First-principles data

Crystal & System & Theory & Remark & Result \\
\hline
titanium-doped o-Hf0.5Zr0.5O2 (Pbcn), dopant content 6.25% of cation sites & epitaxial constraint: polar phase (001), biaxial strain -2%, orientation of lowest energy for this phase, 1 SQS, Hf15Zr15Ti2O64 & r²SCAN+rVV10 & not checked against measurements & calculated bandgap energy (counting any defect levels) 3.98 eV \\
antipolar o-Hf0.5Zr0.5O2 (Pbca) with 6.25% Al cation substitution compensated by 1.56% vacancies on the O sublattice & epitaxial constraint: polar phase (111), biaxial strain -1%, orientation of lowest energy for this phase, 1 SQS, Hf15Zr15Al2O63 & PBEsol & not checked against measurements & calculated bandgap energy (counting any defect levels) 3.54 eV \\
polar orthorhombic (Pca21) ZrO2 with Er on 18.8% of the cation sites and compensating vacancies on 4.69% of the O sites & fully relaxed, single Zr26Er6O61 SQS & HSE06 & not checked against measurements; the polar phase is strongly distorted; a more distorted form of the stress-free polar phase is lower; 4f levels left out & calculated bandgap energy (counting any defect levels) 5.04 eV \\
antipolar orthorhombic (Pbca) ZrO2 with Ge on 9.38% of the cation sites & stress-free, one quasi-random Zr29Ge3O64 cell & PBEsol & not checked against measurements & calculated bandgap energy (counting any defect levels) 3.18 eV \\
monoclinic Hf0.5Zr0.5O2 (P21/c) containing Nb substituents at 12.5% of cation sites, with charge neutrality kept by cation vacancies at 3.12% of cation sites & fully relaxed, single Zr14Hf13Nb4O64 SQS & HSE06 & not checked against measurements & calculated bandgap energy (counting any defect levels) 4.71 eV \\
stack of α-In2Se3-type Ga2Se3 (fourfold side up), α-In2Se3-type Ga2Se3 (fourfold side down) and α-In2Se3-type Ga2Se3 (fourfold side down) (bottom to top) in AcBbA BaAcB AbBcA stacking & site order: bottom to top, uppercase = anion & HSE06 on r²SCAN+rVV10 geometries & not checked against measurements & calculated bandgap energy 0.42 eV \\
polar orthorhombic (Pca21) Hf0.5Zr0.5O2 with In on 12.5% of the cation sites and compensating vacancies on 3.12% of the O sites & stress-free, one quasi-random Hf14Zr14In4O62 cell, lowest unconstrained path found for polarization reversal in 32 formula units & HSE06 on r²SCAN+rVV10 geometries & - & calculated bandgap energy (at the transition state) 5.03 eV \\
HfO2 in the tetragonal P42/nmc phase with 12.5% titanium substitution on the cation sublattice & epitaxial constraint: polar phase (111), biaxial strain -2%, orientation of lowest energy for this phase, 1 SQS, Hf28Ti4O64 & PBEsol & not checked against measurements; the tetragonal cell is distorted, and is tetragonal only on average & calculated bandgap energy (counting any defect levels) 3.13 eV \\